First-principles data

When VTiN2 (space group R-3m) is calculated with optPBE-vdW, the mean atomic volume is 9.2 Å^3/atom.

When Al5NbTi2 (space group I4/mmm) (strained +4.5% in shear between [100] and [001]) is calculated with GGA-PBEsol, the near-Fermi-level density of states (DOS, window half-width ≈ 0.2 eV) is 0.632 states/eV per atom, the strain energy per atom is 11.06 meV atom⁻¹ and the shear stress is 4.995 GPa.

When PbSr2B3P3O15 (space group C2) (+2% [100] uniaxial strain) is calculated with HSEsol, the calculated direct gap Eg,dir is 6.709 eV.

When Al7P6Sb (space group Cm) (at 2 GPa) is calculated with GGA-PBEsol, the mh* (harmonic average over directions) is 0.339 m₀.

We ran HSE06 hybrid DFT on Pd2ZrLi (space group P6_3/mmc) and found that its mean atomic volume is 16.6 Å^3/atom.

When TiPbAs2O8 (space group P-3) is calculated with HSE06 hybrid DFT, the onset energy of strong light absorption (abs. coeff. 10/μm) is 4.546 eV, the R(589 nm) is 12.97 %, the refractive index at a wavelength of 589 nm is 2.126, the optical constant k at λ = 589 nm is 0.000, the refractive index at a wavelength of 193 nm is 2.027 and the optical constant k at λ = 193 nm is 0.857.

We ran r2SCAN meta-GGA on Al2FeLa3O9 (space group Cmmm) (+0.8% [010] uniaxial strain) and found that its longest La–X distance (X = first-shell neighbor) is 2.784 Å and its average strain perpendicular to the loading direction is -0.183 %.

When TaMoTiO6 (space group P-31c) is calculated with GGA-PBEsol, the mean atomic volume is 11.0 Å^3/atom.